First-principles data

At the DFT (r2SCAN) level, Y5InAs4 in Cmcm, #63 shows a ρ of 5.61 g/cm^3, an E_compound − E_competing phases of 20 meV per atom, an atomization energy per atom of 5.01 eV per atom and an electronic density of states at the Fermi level N(EF) of 0.23 per eV per atom.
According to r2SCAN+rVV10, potassium tellurite (K2TeO3) in P-3, #147 has a shear modulus of 16 GPa and an elastic modulus (E) of 42 GPa.
At the HSEsol level, Na3Ca12Bi4Se3Br9 in Pm-3n, #223 shows a formation enthalpy of -1.73 eV per atom.
According to DFT (r2SCAN), Ca3Hf5Zr2N10 in C2/m, #12 has an incompressibility of 216 GPa.
According to hybrid DFT (HSE06), Cs3BiO3 in P2_13, #198 has a computed Eg (direct) of 4.25 eV.
At the r2SCAN+U level, AcRuO3 in Pnma shows a net magnetic moment μ of 0.00 μB/atom.
According to r2SCAN+rVV10, Pd2Te3S in P6_3mc, #186 has a net magnetic moment μ of 0.00 μB/atom.
At the DFT (r2SCAN) level, the (010) Sr5Sn2P6 surface in Pbam, #55 shows a γ_surf of 0.70 J/m^2.